Simulation summary

gaseous Mo(CO)5(thf)⁻ (doublet, in loosely held pieces, anion of: pentacarbonyl(tetrahydrofuran)molybdenum) was studied in ωB97X-D3(BJ), where its Hirshfeld partial charge on molybdenum equals 0.15 e and its Hirshfeld spin population on the Mo atom equals 0.28.